First-principles data

formula; space group; system; theory; remark; initial-state C 1s core-level binding energy shift relative to the pristine crystal for an atom 1.1 Å from the defect center [eV]; initial-state C 1s core-level binding energy shift relative to the pristine crystal for an atom 1.5 Å from the defect center [eV]; C 1s core-electron binding energy shift ΔCEBE referenced to defect-free bulk (initial-state model, mean of 2 atoms at a distance of 2.3 Å from the defect centre) [eV]; initial-state Si 2p core-level binding energy shift relative to the pristine crystal for an atom 2.7 Å from the defect center [eV]; initial-state Si 2p core-level binding energy shift relative to the pristine crystal for an atom 2.8 Å from the defect center [eV]; Si 2p core-electron binding energy shift ΔCEBE referenced to defect-free bulk (initial-state model, mean of 2 atoms at a distance of 2.9 Å from the defect centre) [eV]
4H-SiC; P63mc; Sc on Si's site next to interstitial C, 4H polytype, charge -1, on the Si site with 4 C at 1.88 to 1.89 Å and the C site with 4 Si at 1.89 Å; r²SCAN; such values missed their lab check; 0.10; -0.92; -1.49; -0.87; -0.51; -0.25